## AlBN$_2$ (space group R3m, #160), +1% (0001) biaxial strain
r2SCAN meta-GGA results
theoretical E$_g$^dir: 4.634 eV

## Ga5InN6 (space group P3m1), -1% biaxial strain in the (0001) plane
r2SCAN+rVV10 results
theoretical E$_g$^dir: 1.140 eV

## MoTe$_4$Br, nanosheet, -1% in-plane uniaxial strain perpendicular to the shortest lattice vector
HSE06@PBE results
theoretical E$_g$^dir: 1.535 eV

## CdB$_2$ZrO$_6$ (space group R-3, #148), +2% (0001) biaxial strain
rVV10 results
theoretical E$_g$^dir: 3.935 eV

## CsBa$_2$PCl$_2$ (space group P-6m2, #187)
DFT-LDA results
theoretical E$_g$^dir: 1.191 eV

## ordered AlAs$_{0.5}$Sb$_{0.5}$ (space group P3m1, #156), +2% strain applied along the [0001] axis
r2SCAN meta-GGA results
theoretical E$_g$^dir: 0.656 eV

## GeSb$_2$Te$_4$ (GST124) (space group R3m, #160)
HSE06 hybrid DFT results
theoretical E$_g$^dir: 0.469 eV

## In$_3$GaSe$_3$S (space group P3m1, #156), -1.5% (0001) biaxial strain
HSEsol results
theoretical E$_g$^dir: 1.401 eV